DFT results

| formula | space group | system | functional | remark | result |
|---|---|---|---|---|---|
| one Au atom adsorbed on 6% biaxially tensile-strained free-standing pristine monolayer 1H-MoS$_2$ | - | - | HSE06+rVV10 on r²SCAN+rVV10 geometries | the same calculation in r2SCAN+rVV10 missed its lab check | E$_b$ at the lowest-energy site, relative to the free atom (positive = bound) 1.10 eV; energy at the penetration transition state, referenced to the free atom -0.06 eV |
| one Ir atom on free-standing graphene with a trivacancy | - | - | RPBE on r²SCAN+rVV10 geometries | the same calculation in r2SCAN+rVV10 missed its lab check | E$_b$ at the lowest-energy site, relative to the free atom (positive = bound) 8.31 eV; energy relative to an adatom on the pristine sheet at its deepest site -7.66 eV |
| one Mg atom on a free-standing graphene membrane with a N-substituted one-ring nanopore (6 C atoms missing, 6 rim atoms replaced by N) | - | - | HSE06+rVV10 on r²SCAN+rVV10 geometries | the same calculation in r2SCAN+rVV10 missed its lab check | E$_b$ at the lowest-energy site, relative to the free atom (positive = bound) 3.95 eV; energy relative to an adatom on the pristine sheet at its deepest site -3.78 eV |
| single Nb atom adsorbed on unsupported monolayer h-BN with an O-substituted B vacancy (3 rim sites occupied by O) | - | - | HSE06+rVV10 on r²SCAN+rVV10 geometries | the same calculation in r2SCAN+rVV10 missed its lab check | E$_b$ at the lowest-energy site, relative to the free atom (positive = bound) 1.06 eV; energy at the penetration transition state, referenced to the free atom 0.67 eV; energy relative to an adatom on the pristine sheet at its deepest site -0.14 eV; energy of the penetration transition state referenced to the adatom on the pristine sheet 1.59 eV |
| Bi single atom + V_S(top) in free-standing 1T-PtS$_2$ monolayer | - | - | r²SCAN+rVV10 | this method missed its lab check; may not be converged | E$_b$ at the lowest-energy site, relative to the free atom (positive = bound) 3.23 eV; energy at the penetration transition state, referenced to the free atom -0.08 eV; most favourable site energy per Bi atom relative to bulk Bi -0.68 eV; transition-state energy of through-layer migration, bulk bismuth as reference 2.47 eV; energy relative to an adatom on the pristine sheet at its deepest site -2.55 eV; energy of the penetration transition state referenced to the adatom on the pristine sheet 0.60 eV |
| Cu (copper) | Fm$\bar{3}$m | B_i–S_Cu defect pair, 108-site supercell | r²SCAN | not checked against measurements; the lone B has another site of nearly the same energy | binding energy of the lowest-energy configuration found (positive = attractive) 0.511 eV |
| Al (aluminum) | Fm$\bar{3}$m | substitutional-interstitial Si-O pair (Si on the Al site), 108-site supercell, 3.29 Å apart, sharing 2 host neighbours, O beside 4 Al | r²SCAN | not checked against measurements; may not be converged with the k-mesh | E$_{bind}$ (> 0 attractive, < 0 repulsive) 0.041 eV |
| Co (cobalt) | Fm$\bar{3}$m | pair of substitutional manganese atoms on the Co sublattice, 108-site supercell, 4.98 Å apart, on lattice sites 4.97 Å apart, sharing 1 host neighbour, parallel moments | r²SCAN | this method missed its lab check on indium's pairs in Cu and Ag; r2SCAN overstates cobalt's moment | E$_{bind}$ (> 0 attractive, < 0 repulsive) 0.000 eV |
| single Sb atom on freestanding 1H-MoSe$_2$ monolayer with one Se vacancy in the top Se layer | - | - | rev-vdW-DF2 on r²SCAN+rVV10 geometries | the same calculation in r2SCAN+rVV10 missed its lab check | E$_b$ at the lowest-energy site, relative to the free atom (positive = bound) 3.58 eV; energy at the penetration transition state, referenced to the free atom 2.93 eV; energy relative to an adatom on the pristine sheet at its deepest site -3.23 eV; energy of the penetration transition state referenced to the adatom on the pristine sheet 3.28 eV |
| single Re atom on unsupported 1H-phase MoS$_2$ monolayer with one substitutional O at an upper-face S site | - | - | RPBE on r²SCAN+rVV10 geometries | the same calculation in r2SCAN+rVV10 missed its lab check; a second code binds it more weakly | E$_b$ at the lowest-energy site, relative to the free atom (positive = bound) 2.50 eV; energy at the penetration transition state, referenced to the free atom 0.77 eV |
| Ni single atom on pristine 1H-phase MoS$_2$ monolayer, free-standing | - | - | HSE06+rVV10 on r²SCAN+rVV10 geometries | the same calculation in r2SCAN+rVV10 missed its lab check | E$_b$ at the lowest-energy site, relative to the free atom (positive = bound) 2.31 eV; energy at the penetration transition state, referenced to the free atom 1.14 eV |
| one Se atom on free-standing pristine hexagonal bilayer SiO2 | - | - | HSE06-D3(BJ) on r²SCAN+rVV10 geometries | barely checked against measurements | E$_b$ (most stable site, vs. free atom, positive when bound) 0.21 eV |